First-principles data

formula & space group & system & method & remark & result \\
\hline
CCHCHCC adsorbed on Al/Co-terminated CoAl(110) precovered with 13.2 Al per nm² & - & 0.91 nm² cell & optB88-vdW//rev-vdW-DF2 & the same calculation in rev-vdW-DF2 missed its lab check on clean surfaces & formation energy relative to CH₄(g) and H₂(g) 6.44 eV \\
Ti-substituted 2H-MoS₂ (P63/mmc, 2% of Mo replaced, N_Ti = 3.7×10²⁰ cm⁻³) & - & layered bulk, ordered neutral dopant array, undoped-host r2SCAN+rVV10 cell, -6m2 site & r2SCAN+rVV10 & not checked against measurements & average Ti nearest-neighbor distance 2.411 Å; Ti displacement from the substitutional site 0.00 Å; average distance from the original host atom to its nearest neighbors before substitution 2.405 Å \\
otherwise clean Ge(111)-2×2 with adatoms & - & reaction CH3* + H* → CH4(g) (recombinative desorption) at an adatom and the nearest rest atom (Ge-CH3 and Sn-H), surface supercell of 1.66 nm² & r2SCAN+rVV10 & this method missed its lab check on barriers & ΔE‡ 2.12 eV; ΔE‡_rev (adsorbed products) 2.35 eV \\
O vacancy in the vicinity of the a-SiO₂/a-La₂O₃ interface & - & 0.3 Å into the amorphous SiO2 from interface 1, total charge 0, reaction: the O vacancy + H2 → 2 H on its cations & HISS + transition-state theory with a kT/h prefactor & one path at one site in one model; may include a change elsewhere in the stack; not checked against measurements & log10 kr (s⁻¹, ZPE-corrected, T = 125 °C) -2.2; log10 kr (s⁻¹, ZPE-corrected, T = 400 °C) 4.2 \\
N at the Σ19 (116)[1-10] symmetric tilt grain boundary in bcc W & - & interstitial, 1.62 solute atoms per nm² & PBEsol + Landauer transport & the same calculation in r2SCAN missed its lab check on pure metals' clean boundaries; may not be converged & additional specific resistance due to the solute -0.1 fΩ m²; specific resistance 1.08 fΩ m²; ⟨R⟩, average electron reflection probability 50.9 %; area-normalized Landauer conductance 0.4716 ×10¹⁵ S/m² \\
B-Nb2O5 & C2/c & Sn on Nb's site & DD-RSH-CAM & - & off-center distance of the Sn dopant, charge state +1 0.17 Å \\
heavily doped InSb (F-43m) with 3.12% substitution of Sb by Se ([Se] = 4.5×10²⁰ cm⁻³) & - & ordered neutral dopants, r2SCAN+rVV10 lattice parameters of the pristine host, spin-orbit coupling neglected & r2SCAN & not checked against measurements; the doped cell's gap is inverted & scattering potential of the dopant for conduction electrons (product of cell volume and r.m.s. matrix element, wave vector change 0.83 Å⁻¹, 0.74 eV from the band edge) 230 eV Å³ \\
amorphous-phase SrTiO₃ & - & reaction Sr-O + NH3 → Sr-NH2 + H-O of one molecule with one Sr-O bond, at one 2.54 Å bond picked for a low transition state, with the attacked Sr bonded to 6 O, and the leaving O to 1 Ti and 3 Sr at angles of 98°, 109° and 133° to the bond, at the transition state & r2SCAN+rVV10 & a learned potential made the glass; other bonds change too; the attacked bond doesn't fully break & net atomic charge on the attacked Sr (Bader) 1.62 e; Bader effective charge of the departing O atom -1.37 e; Bader charge on the N atom of the molecule -1.42 e; net Bader charge on the transferring H 0.55 e \\
shorted FeCAP made of (001)-oriented Pca21 ZrO₂ and W(110) electrodes & - & 8 cation planes thick, bcc W strained to fit the film, abrupt single-domain model, polarization counted from cubic fluorite, with 1/2 O added for each outermost cation at its top interface, polarized toward the top interface, planes counted from the interface that the polarization points away from & r2SCAN+rVV10 & not checked against measurements & average atoms-in-molecules (AIM) charge per cation in cation layer 1 2.45 e; average atoms-in-molecules (AIM) charge per cation in cation layer 2 2.68 e; average atoms-in-molecules (AIM) charge per cation in cation layer 3 2.68 e; average atoms-in-molecules (AIM) charge per cation in cation layer 4 2.68 e; average atoms-in-molecules (AIM) charge per cation in cation layer 5 2.68 e; average atoms-in-molecules (AIM) charge per cation in cation layer 6 2.68 e \\
A-lanthanum(III) oxide & - & Al_La-Si_La, charge -1, C1 symmetry, local vibrational mode: the 6th highest of 7, mainly a stretch of O-Al & r2SCAN & its lab check passed, but had no case like this; the structure may be metastable in r2SCAN & mode frequency (harmonic) 609 cm-1; harmonic frequency ω with an O atom 1.82 Å away from the defect's Al labeled as ¹⁸O instead of ¹⁶O 597 cm-1 \\
amorphous In-Zn-O with In:Zn = 1:2 & - & Zn atom (bonded to 4 O; 3.97 Å from the defect) at an O vacancy with one H 2.6 Å away (charge -1; as H on metal; the missing O was bonded to 2 In and 1 Zn; the metals nearest to the vacant site are Zn at 1.7 Å, In at 1.7 Å, In at 1.9 Å, In at 3.2 Å and Zn at 3.7 Å) & r2SCAN & such values missed their lab check; a learned potential made the glass; metals trap two of the electrons, and in HSE06 such forms are almost never as stable as charge +1 & C_Q (e²qQ/h) of ⁶⁷Zn 16.9 MHz; ηQ 0.65 \\
Ge(110) with a full top-site H termination (one H per top Ge atom) after adsorbing 1.5 HCl per nm² & - & cell area 1.36 nm² & r2SCAN+rVV10 & a rebuilt layer, which a real surface needn't reach; from a provisional projection & average ICOHP of the Cl-Ge bonds for added Cl coordinated to 1 Ge -5.72 eV; average Cl–Ge ICOBI of added Cl atoms coordinated to 1 Ge 0.82 \\